Computed values

crystal & system & theory & remark & result \\
\hline
clean W(110) surface & reaction SiH2I2 → SiH2I* + I* at a full inhibitor layer of butanethiol (bound by BuSH → C4H9* + S* + ½ H2; 2.7 per nm²), 1.48 nm² surface unit cell, gas-phase pressure of 10 Pa & transition-state theory on r2SCAN+rVV10 & not checked against measurements; from a constrained structure, not a true saddle; other bonds change too; the inhibitors move aside, over an unknown barrier; the top may be a constrained point on the way into the layer; with estimated vibrations & log10 of the net rate per site in s⁻¹, ignoring competing reactions (250 °C) -5.9; log10 of the net rate per site in s⁻¹, ignoring competing reactions (400 °C) -4.8; log10 of the net rate per site in s⁻¹, ignoring competing reactions (550 °C) -4.1 \\
a-SiO2 with an OH site density of 4.1 sites/nm² & reaction [C5H13O2Si]* + Ru(PhEt)(Et-chd) → [C5H13O2Si]Ru(PhEt)* + Et-chd (Ru(PhEt)(Et-chd) = (1-ethyl-1,4-cyclohexadiene)(ethylbenzene)ruthenium) at a full inhibitor layer of trimethoxy(propyl)silane (bound by Si(nPr)(OMe)3 + H* → SiC5H13O2* + CH4O; 2.8 per nm²), less one molecule per cell,, 1.45 nm² surface unit cell, gas-phase pressure of 10 Pa & transition-state theory on HSE06-D3(BJ)//r2SCAN+rVV10 & not checked against measurements; from a constrained structure, not a true saddle; one patch of a glass that a learned potential made; the constraint may raise the top; the products lie above the transition state; the separated products may be too high; the slab has a lower form; with estimated vibrations & log10 of the net rate per site in s⁻¹, ignoring competing reactions (150 °C) -28.8; log10 of the net rate per site in s⁻¹, ignoring competing reactions (250 °C) -23.7; log10 of the net rate per site in s⁻¹, ignoring competing reactions (350 °C) -20.3 \\
clean TiN (100) facet & reaction Ru(EtCp)2 → C14H17Ru* + H* (by C-H scission, on the surface's metal atoms; Ru(EtCp)2 = bis(ethylcyclopentadienyl)ruthenium) at a full inhibitor layer of acetic acid (bound by AcOH → C2H3O2* + ½ H2; 5.6 per nm²), less one molecule per cell,, 1.78 nm² surface unit cell, gas-phase pressure of 10 Pa & transition-state theory on optB88-vdW//r2SCAN+rVV10 & not checked against measurements; assumes that the H is carried off; its electronic state is in doubt; no saddle was found; other bonds change too; the products lie above the transition state; with estimated vibrations & log10 of the net rate per site in s⁻¹, ignoring competing reactions (150 °C) -5.9; log10 of the net rate per site in s⁻¹, ignoring competing reactions (250 °C) -3.2; log10 of the net rate per site in s⁻¹, ignoring competing reactions (350 °C) -2.8 \\
a-Ta2O5 with an OH site density of 4.7 sites/nm² & reaction Hf(NMe2)4 → HfC8H24N4(H2)* (in which the surface's O-H bond parts, with what it took from the surface in brackets; Hf(NMe2)4 = tetrakis(dimethylamido)hafnium) at a full inhibitor layer of trimethoxy(propyl)silane (bound by Si(nPr)(OMe)3 + H* → SiC5H13O2* + CH4O; 1.6 per nm²), 1.27 nm² surface unit cell, gas-phase pressure of 10 Pa & transition-state theory on ωB97M-V//r2SCAN+rVV10 & not checked against measurements; from a constrained structure, not a true saddle; one patch of a glass that a learned potential made; the product can fall back, so it assumes a further step that takes 1 s; the slab has a lower form; the top may be a constrained point on the way into the layer; with estimated vibrations & log10 of the net rate per site in s⁻¹, ignoring competing reactions (150 °C) -8.2; log10 of the net rate per site in s⁻¹, ignoring competing reactions (250 °C) -10.4; log10 of the net rate per site in s⁻¹, ignoring competing reactions (350 °C) -11.9 \\
a-Al2O3 with an OH site density of 7.2 sites/nm² & reaction Ru(tmm)(CO)3 → Ru(tmm)(CO)2* + CO (Ru(tmm)(CO)3 = tricarbonyl(trimethylenemethane)ruthenium) at a full inhibitor layer of aniline (bound by aniline + OH* → C6H6N* + H2O; 4.5 per nm²), 1.11 nm² surface unit cell, gas-phase pressure of 10 Pa & transition-state theory on HSE06-D3(BJ)//r2SCAN+rVV10 & not checked against measurements; a surface atom is drawn up, over an unknown barrier; from a constrained structure, not a true saddle; one patch of a glass that a learned potential made; the final products' energy is unknown; the slab has a lower form; with estimated vibrations & log10 of the net rate per site in s⁻¹, ignoring competing reactions (150 °C) -75.9; log10 of the net rate per site in s⁻¹, ignoring competing reactions (250 °C) -61.5; log10 of the net rate per site in s⁻¹, ignoring competing reactions (350 °C) -51.6 \\
bare Ru(0001) & reaction Ru(tmm)(CO)3 → C7H5O3Ru* + H* (by C-H scission; Ru(tmm)(CO)3 = tricarbonyl(trimethylenemethane)ruthenium) at a full inhibitor layer of hexanethiol (bound by HexSH → C6H13S* + ½ H2; 5.7 per nm²), less one molecule per cell,, 1.57 nm² cell, gas at 10 Pa & transition-state theory on rev-vdW-DF2//r2SCAN+rVV10 & not checked against measurements; assumes that the H is carried off; with estimated vibrations & log10 of the net rate per site in s⁻¹, ignoring competing reactions (150 °C) -13.0; log10 of the net rate per site in s⁻¹, ignoring competing reactions (250 °C) -10.7; log10 of the net rate per site in s⁻¹, ignoring competing reactions (350 °C) -9.2 \\
clean Cu(111) surface & reaction Ru(dmbd)(CO)3 → Ru(dmbd)(CO)2* + CO* (Ru(dmbd)(CO)3 = tricarbonyl(2,3-dimethylbutadiene)ruthenium) at a full inhibitor layer of 3-hexyne (bound by hexyne → C6H9* + ½ H2; 2.7 per nm²), 1.48 nm² surface unit cell, gas-phase pressure of 10 Pa & transition-state theory on rev-vdW-DF2//r2SCAN+rVV10 & not checked against measurements; the product can fall back, so it assumes a further step that takes 1 s; with estimated vibrations & log10 of the net rate per site in s⁻¹, ignoring competing reactions (150 °C) -22.6; log10 of the net rate per site in s⁻¹, ignoring competing reactions (250 °C) -21.4; log10 of the net rate per site in s⁻¹, ignoring competing reactions (350 °C) -20.6 \\
amorphous Si3N4 surface with 4.3 NH2 nm⁻² and 4.3 NH nm⁻² & reaction N-H* + Ta(NtBu)(NMe2)3 → N-Ta(NHtBu)(NMe2)3* (Ta(NtBu)(NMe2)3 = (tert-butylimido)tris(dimethylamido)tantalum), 1.16 nm² surface unit cell, gas-phase pressure of 10 Pa & transition-state theory on rev-vdW-DF2//r2SCAN+rVV10 & this method missed its lab check on sticking probabilities; crowded by its periodic images; its edge-sharing tetrahedra may be unusually reactive; one patch of a glass that a learned potential made; the product can fall back, so it assumes a further step that takes 1 s; the slab has a lower form; with estimated vibrations & log10 of the net rate per site in s⁻¹, ignoring competing reactions (150 °C) -3.2; log10 of the net rate per site in s⁻¹, ignoring competing reactions (250 °C) -5.9; log10 of the net rate per site in s⁻¹, ignoring competing reactions (350 °C) -7.7; log10 of the net rate per site in s⁻¹, ignoring competing reactions (450 °C) -9.1 \\
clean Pt(111) surface & reaction MoCl5 → MoCl4* + Cl* at a full inhibitor layer of acetic acid (bound by AcOH → C2H3O2* + ½ H2; 7.2 per nm²), less one molecule per cell,, 1.67 nm² surface unit cell, gas-phase pressure of 10 Pa & transition-state theory on rev-vdW-DF2//r2SCAN+rVV10 & not checked against measurements; each molecule is taken to wait as the bound ion; the adsorbed precursor is ionized, so this holds only at about one per cell; the inhibitors move aside, over an unknown barrier; the product can fall back, so it assumes a further step that takes 1 s; with estimated vibrations & log10 of the net rate per site in s⁻¹, ignoring competing reactions (250 °C) -18.8; log10 of the net rate per site in s⁻¹, ignoring competing reactions (400 °C) -17.7; log10 of the net rate per site in s⁻¹, ignoring competing reactions (550 °C) -16.9 \\
a-TiO2 with an OH site density of 4.1 sites/nm² & reaction Ru(tmm)(CO)3 → Ru(tmm)(CO)2* + CO (Ru(tmm)(CO)3 = tricarbonyl(trimethylenemethane)ruthenium) at a full inhibitor layer of trimethoxy(propyl)silane (bound by Si(nPr)(OMe)3 + H* → SiC5H13O2* + CH4O; 2.0 per nm²), 1.46 nm² surface unit cell, gas-phase pressure of 10 Pa & transition-state theory on rev-vdW-DF2//r2SCAN+rVV10 & not checked against measurements; one patch of a glass that a learned potential made; with estimated vibrations & log10 of the net rate per site in s⁻¹, ignoring competing reactions (150 °C) -17.5; log10 of the net rate per site in s⁻¹, ignoring competing reactions (250 °C) -14.4; log10 of the net rate per site in s⁻¹, ignoring competing reactions (350 °C) -12.2 \\
clean Mo(110) surface & reaction Mo-[C3H7Si]* + MoO2Cl2 → Mo-MoOCl2(O[C3H7Si])* at a full inhibitor layer of trichloro(propyl)silane (bound by Si(nPr)Cl3 → SiC3H7* + 3 Cl*; 2.0 per nm²), 1.54 nm² surface unit cell, gas-phase pressure of 10 Pa & transition-state theory on optB88-vdW//r2SCAN+rVV10 & not checked against measurements; from a constrained structure, not a true saddle; the product can fall back, so it assumes a further step that takes 1 s; the top may be a constrained point on the way into the layer; with estimated vibrations & log10 of the net rate per site in s⁻¹, ignoring competing reactions (250 °C) -2.5; log10 of the net rate per site in s⁻¹, ignoring competing reactions (400 °C) -5.2; log10 of the net rate per site in s⁻¹, ignoring competing reactions (550 °C) -6.8 \\
Cu2O(100) surface bearing 5.6 bridging OH groups per nm², representing the native oxide of copper & reaction Ru(acac)2(CO)2 → Ru(acac)2(CO)* + CO (Ru(acac)2(CO)2 = bis(acetylacetonato)dicarbonylruthenium), 1.43 nm² surface unit cell, gas-phase pressure of 10 Pa & transition-state theory on HSE06-D3(BJ)//r2SCAN+rVV10 & r2SCAN+rVV10 missed its lab check on sticking probabilities; with estimated vibrations & log10 of the net rate per site in s⁻¹, ignoring competing reactions (150 °C) -10.4; log10 of the net rate per site in s⁻¹, ignoring competing reactions (250 °C) -9.1; log10 of the net rate per site in s⁻¹, ignoring competing reactions (350 °C) -8.3; log10 of the net rate per site in s⁻¹, ignoring competing reactions (450 °C) -7.6 \\
Co(0001), with a full layer of H in fcc hollows & reaction BuSH → SBu* + H* (by S-H scission; BuSH = butanethiol), 0.84 nm² cell, gas at 10 Pa & transition-state theory on optB88-vdW//r2SCAN+rVV10 & r2SCAN+rVV10 missed its lab check on sticking probabilities; assumes that the H is carried off & log10 of the net rate per site in s⁻¹, ignoring competing reactions (150 °C) -5.5; log10 of the net rate per site in s⁻¹, ignoring competing reactions (250 °C) -4.7; log10 of the net rate per site in s⁻¹, ignoring competing reactions (350 °C) -4.1; log10 of the net rate per site in s⁻¹, ignoring competing reactions (450 °C) -3.6 \\
a-HfO2 with an OH site density of 6.7 sites/nm² & reaction [C2H3O2]* + Hf(NEtMe)4 → NEtMe* + [C2H3O2]Hf(NEtMe)3* (Hf(NEtMe)4 = tetrakis(ethylmethylamido)hafnium) at a full inhibitor layer of acetic acid (bound by AcOH + OH* → C2H3O2* + H2O; 6.7 per nm²), less one molecule per cell,, 1.19 nm² surface unit cell, gas-phase pressure of 10 Pa & transition-state theory on rev-vdW-DF2//r2SCAN+rVV10 & not checked against measurements; an unconfirmed saddle; crowded by its periodic images; one patch of a glass that a learned potential made; the product can fall back, so it assumes a further step that takes 1 s; with estimated vibrations & log10 of the net rate per site in s⁻¹, ignoring competing reactions (150 °C) -30.5; log10 of the net rate per site in s⁻¹, ignoring competing reactions (250 °C) -28.6; log10 of the net rate per site in s⁻¹, ignoring competing reactions (350 °C) -27.2 \\
AlN(0001) with 3/4 ML NH2 and 1/4 ML NH3 on the top-layer Al atoms & reaction AcOH → C2H3O2* + H* (AcOH = acetic acid), 1.00 nm² surface unit cell, gas-phase pressure of 10 Pa & transition-state theory on HSE06-D3(BJ)//r2SCAN+rVV10 & r2SCAN+rVV10 missed its lab check on sticking probabilities; the polar slab has an unscreened field; the product can fall back, so it assumes a further step that takes 1 s & log10 of the net rate per site in s⁻¹, ignoring competing reactions (150 °C) -4.0; log10 of the net rate per site in s⁻¹, ignoring competing reactions (250 °C) -5.8; log10 of the net rate per site in s⁻¹, ignoring competing reactions (350 °C) -6.9; log10 of the net rate per site in s⁻¹, ignoring competing reactions (450 °C) -7.7 \\
H–Si(110) (every top-layer Si singly H-terminated) & reaction Si-H* + AsH3 → Si-AsH2* + H2, 1.25 nm² surface unit cell, gas-phase pressure of 10 Pa & transition-state theory on optB88-vdW//r2SCAN+rVV10 & r2SCAN+rVV10 missed its lab check on sticking probabilities & log10 of the net rate per site in s⁻¹, ignoring competing reactions (150 °C) -19.4; log10 of the net rate per site in s⁻¹, ignoring competing reactions (250 °C) -15.4; log10 of the net rate per site in s⁻¹, ignoring competing reactions (350 °C) -12.6; log10 of the net rate per site in s⁻¹, ignoring competing reactions (450 °C) -10.5 \\